DFT results

Ba4SnS5 (barium tin sulfide) (space group I4/m, #87) was studied in TASK (remark: doubtful), where its hole conductivity effective mass (directional harmonic mean) equals 0.615 m_0.
Ta2Ir2AlSb (tantalum iridium aluminum antimonide) (space group I-42d, #122) was studied in r2SCAN, where its hole conductivity effective mass (directional harmonic mean) equals 0.543 m_0.
Within rVV10, HfZrSnS6 (hafnium zirconium tin sulfide) (space group R3, #146) (remark: doubtful: the gap is so narrow that the bands may be inverted) is found to have a hole conductivity effective mass (directional harmonic mean) of 0.676 m_0.
Within PBEsol, SrPb2Se3 (space group Immm) is found to have a hole conductivity effective mass (directional harmonic mean) of 0.223 m_0.
Within r2SCAN, ordered Mg0.5Cd0.5S0.75Te0.25 (space group R3m, #160) is found to have a hole conductivity effective mass (directional harmonic mean) of 0.484 m_0.
silver tetrathioarsenate (space group I-42m, #121) was studied in LDA (remark: doubtful), where its hole conductivity effective mass (directional harmonic mean) equals 0.874 m_0.
Within r2SCAN+rVV10, an ultrathin sheet of La2GeI2 (space group P-3m1, #164) (3L) (remark: doubtful) is found to have a hole conductivity effective mass (directional harmonic mean) of 0.412 m_0.
Within rVV10, InTaOBr4 (space group C2, #5) is found to have a hole conductivity effective mass (directional harmonic mean) of 0.474 m_0, a modulus of rigidity (Hill average) of 15.73 GPa, a VRH-averaged elastic modulus E of 39.40 GPa and a ν_H of 0.253.
Within PBEsol, ordered Ba0.75Sr0.25O2 (space group Immm, #71) is found to have a hole conductivity effective mass (directional harmonic mean) of 2.685 m_0 and a highest phonon frequency at q = 0 for the cell used in the calculation of 922.2 cm-1.
ordered In0.4Al0.6Sb (space group Imm2, #44) was studied in PBEsol, where its hole conductivity effective mass (directional harmonic mean) equals 0.284 m_0, its modulus of rigidity (Hill average) equals 25.50 GPa, its VRH-averaged elastic modulus E equals 65.21 GPa, its ν_H equals 0.279 and its empirically estimated Vickers hardness equals 3.851 GPa.
copper cadmium germanium sulfide (space group I-42m, #121) was studied in SG4, where its hole conductivity effective mass (directional harmonic mean) equals 0.244 m_0.
Within PBEsol, BeZn3SeS3 (space group R3m, #160) is found to have a hole conductivity effective mass (directional harmonic mean) of 0.438 m_0, a modulus of rigidity (Hill average) of 38.22 GPa, a VRH-averaged elastic modulus E of 98.73 GPa, a highest phonon frequency at q = 0 for the cell used in the calculation of 494.0 cm-1, a formation energy referenced to the P-43m phases of BeZn3Se4 and BeZn3S4 of 8.217 meV/atom and a ν_H of 0.291.
Within r2SCAN+D3(BJ), As2Te2S (space group C2/m, #12) (remark: doubtful: the gap is so narrow that the bands may be inverted) is found to have a hole conductivity effective mass (directional harmonic mean) of 0.120 m_0.
Within r2SCAN, Au2HgSiSTeSe2 (space group Cm) (remark: doubtful: it relaxed to a cell whose proportions differ from the given one's by over 8%) is found to have a hole conductivity effective mass (directional harmonic mean) of 0.493 m_0 and a formation energy referenced to the Cm phases of Au2HgSiSSe3 and Au2HgSiSTe3 of 4.111 meV/atom.
Within mBEEF, Cs2TiF4Cl2 (space group C2/m, #12) (remark: doubtful) is found to have a hole conductivity effective mass (directional harmonic mean) of 4.298 m_0.
NaScAsPO7 (space group P1, #1) was studied in HSE06 (remark: doubtful), where its hole conductivity effective mass (directional harmonic mean) equals 3.239 m_0.
Within r2SCAN+D3(BJ), ordered Sn0.5Ge0.5S0.5Se1.5 (space group Cm, #8) is found to have a hole conductivity effective mass (directional harmonic mean) of 0.379 m_0.
Within PBEsol, RbCa2Cl5 (rubidium calcium chloride) (space group Immm, #71) (remark: doubtful) is found to have a hole conductivity effective mass (directional harmonic mean) of 2.181 m_0.
scandium sesquiselenide (space group P-3m1, #164) was studied in LDA, where its hole conductivity effective mass (directional harmonic mean) equals 0.657 m_0.
Within MS1, ordered CdSe0.375S0.125Te0.5 (space group Pm, #6) is found to have a hole conductivity effective mass (directional harmonic mean) of 0.201 m_0.
chalcopyrite lithium gallium ditelluride was studied in r2SCAN+D3(BJ), where its hole conductivity effective mass (directional harmonic mean) equals 0.374 m_0.
CdBiS2Cl (space group C2/m, #12) was studied in LDA, where its hole conductivity effective mass (directional harmonic mean) equals 0.915 m_0.
HgZn2S3 (space group P21) was studied in r2SCAN, where its hole conductivity effective mass (directional harmonic mean) equals 0.437 m_0.
Within r2SCAN, Cs3IrH6 (cesium iridium hydride) (space group Fm-3m, #225) (remark: doubtful) is found to have a hole conductivity effective mass (directional harmonic mean) of 8.723 m_0.
Within LAK, Sn3PtS8 (space group R-3m) is found to have a hole conductivity effective mass (directional harmonic mean) of 1.042 m_0.
HfZrPt2GaBi (space group I-4, #82) was studied in r2SCAN, where its hole conductivity effective mass (directional harmonic mean) equals 0.391 m_0 and its formation energy referenced to the I-42d phases of Zr2Pt2GaBi and Hf2Pt2GaBi equals -0.281 meV/atom.
Within r2SCAN+D3(BJ), BaBiSbO4 (space group C2/m) is found to have a hole conductivity effective mass (directional harmonic mean) of 1.443 m_0 and a formation energy referenced to the C2/m phases of BaBi2O4 and BaSb2O4 of -3.459 meV/atom.
ordered In0.5Al0.5Se0.5S0.5 (space group Pnma, #62) was studied in r2SCAN+rVV10, where its hole conductivity effective mass (directional harmonic mean) equals 0.413 m_0 and its formation energy referenced to the Pnma phases of InAlS2 and InAlSe2 equals -17.26 meV/atom.
Within r2SCAN, an ultrathin sheet of YGaI4 (yttrium gallium iodide) (space group C2/m, #12) (3L) is found to have a hole conductivity effective mass (directional harmonic mean) of 0.496 m_0.
Within r2SCAN+rVV10, PbBi2Te2Se2 (space group P2/m, #10) is found to have a hole conductivity effective mass (directional harmonic mean) of 0.212 m_0 and a formation energy referenced to the R-3m phases of PbBi2Te4 and PbBi2Se4 of 23.94 meV/atom.
Within PBEsol, Ba2Mg2AsPH2 (space group P31m, #157) is found to have a hole conductivity effective mass (directional harmonic mean) of 0.465 m_0 and a formation energy referenced to the P3m1 phases of BaMgAsH and BaMgPH of 0.702 meV/atom.
TlHgInCl6 (thallium mercury indium chloride) (space group P312, #149) was studied in PBEsol, where its hole conductivity effective mass (directional harmonic mean) equals 0.862 m_0, its modulus of rigidity (Hill average) equals 5.83 GPa, its VRH-averaged elastic modulus E equals 15.90 GPa, its single-crystal elastic constant C11 equals 37.73 GPa, its single-crystal elastic constant C12 equals 24.20 GPa and its single-crystal elastic constant C13 equals 14.53 GPa.